First-principles data

K2LaBiTe4 (P2/m) by a calculation of effective masses (r²SCAN on HSE06's structure, without spin-orbit coupling) → depth of the highest opposite-spin valence state below the valence band maximum 0.00 eV